Relaxed structures from a DFT study of these cases:
- the reaction In* + CH3CN(g) → In(CH3CN)* at a top In atom (originally bonded to 6 F) on InF3(01-12)
- the reaction In(CH3CN)* + 3 F* → In vacancy + InF3(CH3CN)(g) at a top In atom (originally bonded to 6 F) on InF3(01-12)
- the reaction In* + 3 F* → In vacancy + InF3(g) at a top In atom (originally bonded to 6 F) on InF3(01-12)
- the reaction In* + 3 F* + CH3CN(g) → In vacancy + InF3(CH3CN)(g) at a top In atom (originally bonded to 6 F) on InF3(01-12)
- the vacancy left by removing a top In atom (originally bonded to 6 F) and 3 F on InF3(01-12)
- the etch reaction InF3(s) + CH3CN(g) → InF3(CH3CN)(g) of bulk InF3 (R-3c)
- a top In atom (originally bonded to 6 F) carrying 1 CH3CN on InF3(01-12)

They can include metastable forms and reference structures, such as a clean host or a free molecule. Learned potentials proposed many of the starting structures, and made any amorphous part.

A slab (2 C, 72 F, 3 H, 24 In and 1 N atoms), relaxed in r2SCAN+rVV10 with the first 24 atoms held:
102
Lattice="11.4597 0 0 5.7299 10.2496 0 0 0 30" pbc="T T F"
F 4.925 1.24 6.003
F 10.655 1.24 6.003
F 7.801 6.435 6
F 13.531 6.436 6
F 10.554 8.828 6.565
F 16.284 8.828 6.565
F 7.689 9.105 6.56
F 13.419 9.105 6.56
F 5.389 3.709 6.727
F 11.118 3.709 6.727
F 2.524 3.971 6.723
F 8.254 3.971 6.723
In 0.406 0.037 7.272
In 6.136 0.037 7.272
F 1.966 1.437 7.312
F 7.696 1.437 7.312
In 3.796 2.465 7.317
In 9.526 2.465 7.317
In 6.662 5.218 7.319
In 12.392 5.218 7.319
F 4.825 6.239 7.313
F 10.555 6.239 7.314
In 9 7.645 7.278
In 14.73 7.645 7.277
F 4.721 0.988 8.478
F 10.471 1.005 8.487
F 7.56 6.718 8.462
F 13.275 6.729 8.459
F 9.618 8.358 9.142
F 15.361 8.374 9.121
F 6.772 9.573 9.127
F 12.486 9.579 9.126
F 3.728 3.346 9.194
F 9.444 3.347 9.194
F 6.61 4.325 9.197
F 12.354 4.294 9.18
F 5.856 6.795 10.541
F 11.577 6.763 10.545
F 2.996 0.886 10.571
F 8.737 0.873 10.602
F 14.529 5.909 10.581
F 5.97 1.768 10.675
F 11.677 1.759 10.736
F 8.77 5.943 10.654
In 4.104 2.553 11.093
In 9.812 2.573 11.1
In 6.927 5.118 11.113
In 12.688 5.095 11.082
In 9.809 7.66 11.116
In 15.514 7.654 11.087
In 6.946 10.236 11.101
In 12.667 10.239 11.102
F 13.647 8.455 11.462
F 5.091 4.296 11.593
F 10.828 4.312 11.566
F 8.002 8.537 11.622
F 16.608 9.346 11.567
F 10.854 9.382 11.607
F 2.332 3.442 11.678
F 8.04 3.47 11.672
F 4.306 1.775 13.028
F 13.047 5.841 12.994
F 7.212 5.916 13.033
F 4.391 6.806 12.972
F 1.462 0.667 13.068
F 7.126 0.687 13.057
F 9.915 1.872 13.068
F 10.126 6.953 13.05
F 12.04 3.404 13.7
F 14.9 9.205 13.66
F 6.356 3.479 13.759
F 9.153 9.191 14.283
F 12.152 8.572 14.588
F 6.122 8.714 14.606
F 3.469 3.957 14.772
In 13.058 4.842 14.821
In 4.313 7.703 14.835
In 4.921 2.462 14.888
In 10.521 2.63 14.908
In 7.174 5.036 14.906
In 13.483 10.134 14.875
F 9.04 4.072 14.958
In 10.296 7.612 15.015
In 7.536 10.231 14.98
F 11.364 5.892 15.336
F 14.231 6.424 15.481
F 8.437 6.57 15.543
F 6.103 0.929 15.619
F 11.591 1.01 15.589
F 3.233 1.415 15.594
F 8.895 1.471 15.587
F 5.61 6.267 15.581
F 11.96 3.588 16.179
F 6.076 3.721 16.197
F 14.722 8.968 16.161
F 10.375 8.239 16.89
N 7.625 9.348 16.985
C 7.983 8.56 17.74
H 8.582 6.649 18.19
C 8.362 7.578 18.715
H 9.27 7.91 19.219
H 7.55 7.432 19.429

A slab (2 C, 72 F, 3 H, 24 In and 1 N atoms), relaxed in r2SCAN+rVV10 with the first 24 atoms held:
102
Lattice="11.4597 0 0 5.7299 10.2496 0 0 0 30" pbc="T T F"
F 4.925 1.24 6.003
F 10.655 1.24 6.003
F 7.801 6.435 6
F 13.531 6.436 6
F 10.554 8.828 6.565
F 16.284 8.828 6.565
F 7.689 9.105 6.56
F 13.419 9.105 6.56
F 5.389 3.709 6.727
F 11.118 3.709 6.727
F 2.524 3.971 6.723
F 8.254 3.971 6.723
In 0.406 0.037 7.272
In 6.136 0.037 7.272
F 1.966 1.437 7.312
F 7.696 1.437 7.312
In 3.796 2.465 7.317
In 9.526 2.465 7.317
In 6.662 5.218 7.319
In 12.392 5.218 7.319
F 4.825 6.239 7.313
F 10.555 6.239 7.314
In 9 7.645 7.278
In 14.73 7.645 7.277
F 4.721 0.988 8.478
F 10.471 1.005 8.487
F 7.559 6.719 8.462
F 13.275 6.728 8.459
F 9.618 8.36 9.141
F 15.362 8.374 9.121
F 6.773 9.574 9.127
F 12.486 9.58 9.126
F 3.728 3.347 9.194
F 9.445 3.348 9.194
F 6.61 4.327 9.199
F 12.355 4.295 9.181
F 5.857 6.796 10.543
F 11.578 6.765 10.545
F 2.997 0.887 10.573
F 8.737 0.874 10.604
F 14.53 5.91 10.582
F 5.97 1.769 10.674
F 11.677 1.76 10.736
F 8.77 5.943 10.652
In 4.105 2.555 11.093
In 9.812 2.574 11.1
In 6.928 5.12 11.116
In 12.689 5.096 11.081
In 9.808 7.661 11.113
In 15.514 7.655 11.087
In 6.947 10.237 11.1
In 12.666 10.24 11.102
F 13.648 8.457 11.464
F 5.093 4.296 11.596
F 10.829 4.312 11.566
F 8.002 8.538 11.622
F 16.609 9.348 11.568
F 10.854 9.382 11.606
F 2.332 3.442 11.678
F 8.041 3.471 11.672
F 4.308 1.778 13.03
F 13.047 5.84 12.994
F 7.213 5.917 13.036
F 4.39 6.81 12.973
F 10.122 6.95 13.045
F 1.46 0.666 13.067
F 7.123 0.691 13.058
F 9.914 1.877 13.07
F 12.04 3.4 13.703
F 14.901 9.21 13.663
F 6.362 3.482 13.764
F 9.154 9.193 14.282
F 12.151 8.573 14.572
F 6.119 8.717 14.617
F 3.472 3.96 14.773
In 13.059 4.841 14.821
In 4.309 7.705 14.837
In 4.924 2.464 14.89
In 10.519 2.631 14.912
In 7.176 5.041 14.913
In 13.478 10.136 14.875
F 9.042 4.077 14.969
In 10.297 7.612 15.008
In 7.535 10.233 14.98
F 11.362 5.89 15.331
F 14.226 6.426 15.481
F 8.437 6.58 15.543
F 6.097 0.926 15.625
F 11.593 1.014 15.593
F 3.233 1.419 15.591
F 8.893 1.471 15.586
F 5.605 6.265 15.579
F 11.961 3.59 16.182
F 6.077 3.722 16.202
F 14.714 8.968 16.163
F 10.406 8.243 16.882
N 7.655 9.361 16.987
C 8.054 8.621 17.77
H 8.779 6.776 18.305
C 8.48 7.705 18.789
H 9.348 8.12 19.298
H 7.664 7.53 19.49

A slab (2 C, 72 F, 3 H, 24 In and 1 N atoms), relaxed in r2SCAN+rVV10 with the first 24 atoms held:
102
Lattice="11.4597 0 0 5.7299 10.2496 0 0 0 30" pbc="T T F"
F 4.925 1.24 6.003
F 10.655 1.24 6.003
F 7.801 6.435 6
F 13.531 6.436 6
F 10.554 8.828 6.565
F 16.284 8.828 6.565
F 7.689 9.105 6.56
F 13.419 9.105 6.56
F 5.389 3.709 6.727
F 11.118 3.709 6.727
F 2.524 3.971 6.723
F 8.254 3.971 6.723
In 0.406 0.037 7.272
In 6.136 0.037 7.272
F 1.966 1.437 7.312
F 7.696 1.437 7.312
In 3.796 2.465 7.317
In 9.526 2.465 7.317
In 6.662 5.218 7.319
In 12.392 5.218 7.319
F 4.825 6.239 7.313
F 10.555 6.239 7.314
In 9 7.645 7.278
In 14.73 7.645 7.277
F 4.723 0.988 8.48
F 10.465 1.011 8.487
F 7.564 6.715 8.466
F 13.288 6.722 8.461
F 9.647 8.363 9.122
F 15.362 8.388 9.112
F 12.484 9.566 9.121
F 3.712 3.323 9.208
F 9.425 3.331 9.202
F 6.613 4.294 9.182
F 12.359 4.29 9.18
F 6.759 9.63 9.155
F 5.823 6.728 10.491
F 11.571 6.739 10.5
F 3.013 0.841 10.638
F 8.732 0.84 10.618
F 8.784 5.881 10.622
F 14.517 5.882 10.589
F 5.95 1.735 10.7
F 11.678 1.727 10.78
In 4.087 2.539 11.109
In 9.808 2.542 11.096
In 6.934 5.088 11.093
In 12.671 5.086 11.094
In 9.794 7.622 11.076
In 15.513 7.63 11.053
In 12.657 10.209 11.098
In 6.953 10.209 11.183
F 7.921 8.402 11.439
F 13.644 8.426 11.445
F 10.815 4.289 11.54
F 5.1 4.27 11.597
F 10.87 9.31 11.623
F 16.6 9.303 11.596
F 2.322 3.444 11.701
F 8.035 3.437 11.684
F 4.388 6.782 12.945
F 7.22 5.889 13.016
F 13.019 5.905 12.999
F 10.213 6.817 12.968
F 1.481 0.603 13.147
F 7.105 0.654 13.063
F 4.292 1.805 13.064
F 9.924 1.845 13.076
F 11.997 3.541 13.698
F 9.017 9.072 13.747
F 14.829 9.181 13.653
F 6.335 3.467 13.778
F 6.152 8.713 14.501
In 4.353 7.722 14.773
In 10.157 7.705 14.835
F 12.02 8.71 14.791
In 4.871 2.512 14.921
In 10.59 2.585 14.897
F 3.353 3.959 14.879
In 7.198 5.007 14.891
In 12.978 4.97 14.853
In 13.493 10.18 14.892
F 9.045 4.001 14.952
In 7.711 10.046 15.075
F 11.837 1.09 15.538
F 11.391 6.195 15.489
F 8.466 6.543 15.462
F 14.255 6.483 15.478
F 3.287 1.356 15.625
F 9.022 1.402 15.64
F 5.649 6.301 15.569
F 6.186 1.063 15.654
F 11.858 3.743 16.184
F 6.035 3.787 16.214
F 9.33 8.986 16.213
F 14.774 8.973 16.158
N 6.825 9.279 17.074
C 6.147 8.604 17.71
H 5.364 6.728 18.093
H 15.7 8.088 18.329
C 5.269 7.75 18.467
H 5.532 7.779 19.524

A slab (2 C, 72 F, 3 H, 24 In and 1 N atoms), relaxed in r2SCAN+rVV10 with the first 24 atoms held:
102
Lattice="11.4597 0 0 5.7299 10.2496 0 0 0 30" pbc="T T F"
F 4.925 1.24 6.003
F 10.655 1.24 6.003
F 7.801 6.435 6
F 13.531 6.436 6
F 10.554 8.828 6.565
F 16.284 8.828 6.565
F 7.689 9.105 6.56
F 13.419 9.105 6.56
F 5.389 3.709 6.727
F 11.118 3.709 6.727
F 2.524 3.971 6.723
F 8.254 3.971 6.723
In 0.406 0.037 7.272
In 6.136 0.037 7.272
F 1.966 1.437 7.312
F 7.696 1.437 7.312
In 3.796 2.465 7.317
In 9.526 2.465 7.317
In 6.662 5.218 7.319
In 12.392 5.218 7.319
F 4.825 6.239 7.313
F 10.555 6.239 7.314
In 9 7.645 7.278
In 14.73 7.645 7.277
F 4.726 0.99 8.481
F 10.47 1.016 8.49
F 7.561 6.718 8.464
F 13.289 6.721 8.461
F 9.645 8.365 9.121
F 15.357 8.384 9.118
F 12.483 9.562 9.12
F 3.71 3.322 9.208
F 9.425 3.339 9.195
F 6.612 4.296 9.183
F 12.36 4.293 9.182
F 6.759 9.628 9.154
F 5.823 6.735 10.497
F 11.576 6.747 10.504
F 3.012 0.846 10.638
F 8.726 0.845 10.603
F 8.783 5.885 10.616
F 14.513 5.889 10.597
F 5.947 1.738 10.704
F 11.678 1.729 10.785
In 4.085 2.544 11.112
In 9.805 2.544 11.086
In 6.933 5.092 11.093
In 12.669 5.088 11.098
In 9.795 7.624 11.075
In 15.513 7.633 11.064
In 12.655 10.212 11.094
In 6.954 10.209 11.179
F 7.924 8.404 11.446
F 10.808 4.294 11.529
F 13.652 8.44 11.47
F 5.095 4.278 11.592
F 10.869 9.314 11.618
F 16.6 9.309 11.6
F 2.318 3.445 11.703
F 8.032 3.438 11.676
F 7.224 5.891 13.012
F 13.021 5.91 13.001
F 4.395 6.808 12.964
F 10.211 6.822 12.968
F 7.111 0.649 13.061
F 4.282 1.808 13.068
F 9.908 1.847 13.064
F 1.47 0.566 13.152
F 11.982 3.56 13.686
F 14.862 9.193 13.689
F 6.325 3.473 13.766
F 9.032 9.092 13.759
F 6.164 8.696 14.666
In 4.346 7.711 14.818
In 10.15 7.704 14.838
F 12.018 8.705 14.801
In 4.873 2.519 14.922
In 10.573 2.601 14.876
F 3.343 3.959 14.877
F 9.031 4.002 14.945
In 7.186 5.008 14.89
In 12.971 4.971 14.854
In 13.489 10.179 14.893
In 7.726 10.059 15.096
F 8.46 6.541 15.449
F 11.837 1.121 15.484
F 5.607 6.243 15.544
F 11.378 6.19 15.489
F 14.228 6.49 15.491
F 6.181 1.056 15.65
F 3.3 1.365 15.647
F 9.026 1.399 15.648
F 11.846 3.741 16.179
F 6.055 3.757 16.213
F 9.305 8.966 16.226
F 14.747 8.977 16.188
N 6.857 9.596 17.205
C 6.014 9.455 17.971
H 15.488 9.042 18.335
C 16.387 9.293 18.902
H 16.222 10.229 19.436
H 5.152 8.499 19.614

A molecule (2 C, 3 F, 3 H, 1 In and 1 N atoms), relaxed in r2SCAN+rVV10:
10
pbc="F F F"
In 1.111 1.369 -1.804
F -0.271 1.295 -3.172
F 1.371 3.05 -0.862
F 2.657 0.21 -2.035
N 0.076 0.191 -0.178
C -0.409 -0.453 0.637
C -1.018 -1.261 1.659
H -2.023 -1.546 1.35
H -1.073 -0.696 2.589
H -0.42 -2.159 1.817
